Tl3HgSe2 in C2/m | r2SCAN+rVV10 | centre of gravity of the occupied Se 4p states with respect to the Fermi energy -2.62 eV
ZrTeS in R3m | r2SCAN+rVV10 | centre of gravity of the occupied S 3p states with respect to the Fermi energy -4.01 eV
La5Se5S in C2/m | r2SCAN+rVV10 | centre of gravity of the occupied S 3p states with respect to the Fermi energy -4.68 eV
Na3BaYb2BiSb2 in Amm2 | r2SCAN+rVV10 | centre of gravity of the occupied Sb 5p states with respect to the Fermi energy -2.36 eV
Ba5Ga5As in P-6m2 | r2SCAN | centre of gravity of the occupied As 4s states with respect to the Fermi energy -10.18 eV | arsenic 4p occupation number per atom 4.8 | centre of gravity of the occupied As 4p states with respect to the Fermi energy -2.23 eV
La6AsS5 in C2/m | r2SCAN+rVV10 | centre of gravity of the occupied As 4p states with respect to the Fermi energy -2.72 eV | sulfur 3p occupation number per atom 4.5 | centre of gravity of the occupied S 3p states with respect to the Fermi energy -4.60 eV
La4AsPTe2 in P2/m | r2SCAN+rVV10 | centre of gravity of the occupied As 4p states with respect to the Fermi energy -2.56 eV | phosphorus 3p occupation number per atom 3.8 | centre of gravity of the occupied P 3p states with respect to the Fermi energy -2.64 eV | tellurium 5s occupation number per atom 1.6 | centre of gravity of the occupied Te 5s states with respect to the Fermi energy -11.86 eV | tellurium 5p occupation number per atom 4.4
AgSnTe3 in C2/m | r2SCAN+rVV10 | centre of gravity of the occupied Te 5s states with respect to the Fermi energy -11.41 eV | tellurium 5p occupation number per atom 4.2 | centre of gravity of the occupied Te 5p states with respect to the Fermi energy -2.93 eV
Ba2In2Bi5 in P4/mmm | r2SCAN+rVV10 | centre of gravity of the occupied Bi 6s states with respect to the Fermi energy -10.69 eV | bismuth 6p occupation number per atom 3.4 | centre of gravity of the occupied Bi 6p states with respect to the Fermi energy -2.33 eV
Tl2AgAuTe2 in P-6m2 | r2SCAN+rVV10 | centre of gravity of the occupied Au 5d states with respect to the Fermi energy -4.25 eV | tellurium 5s occupation number per atom 1.8 | centre of gravity of the occupied Te 5s states with respect to the Fermi energy -11.61 eV | tellurium 5p occupation number per atom 4.4 | centre of gravity of the occupied Te 5p states with respect to the Fermi energy -2.97 eV
Cs5NpSe6 in C2/m | r2SCAN+rVV10 | centre of gravity of the occupied Se 4p states with respect to the Fermi energy -1.27 eV
Ba2AsSe4 in P21/m | r2SCAN+rVV10 | centre of gravity of the occupied Se 4p states with respect to the Fermi energy -2.52 eV
La6As2PSe3 in C2/m | r2SCAN+rVV10 | centre of gravity of the occupied As 4p states with respect to the Fermi energy -2.57 eV | phosphorus 3p occupation number per atom 3.8 | centre of gravity of the occupied P 3p states with respect to the Fermi energy -2.67 eV | selenium 4p occupation number per atom 4.5 | centre of gravity of the occupied Se 4p states with respect to the Fermi energy -4.18 eV
Au2SiTe3 in Imm2 | r2SCAN+rVV10 | centre of gravity of the occupied Te 5p states with respect to the Fermi energy -3.69 eV
ErNi4As2 in P42/mnm | r2SCAN | centre of gravity of the occupied As 4p states with respect to the Fermi energy -4.88 eV